Computed values

HgGaAlSiAs4 (P222)
functional: HSE
calculated minimum direct band gap: 0.55 eV
calculated E_g^SOC: 0.48 eV
volumetric mass density: 5.52 g/cc
E_compound − E_competing phases: 69 meV per atom

CaMnSiS4 (I-4)
functional: r²SCAN
calculated minimum direct band gap: 1.82 eV

ZrTeSe2 (P21/c)
functional: HSE
calculated minimum direct band gap: 1.30 eV
calculated E_g^SOC: 1.01 eV

lead metatantalate (P4/mmm)
functional: HSE
calculated minimum direct band gap: 3.93 eV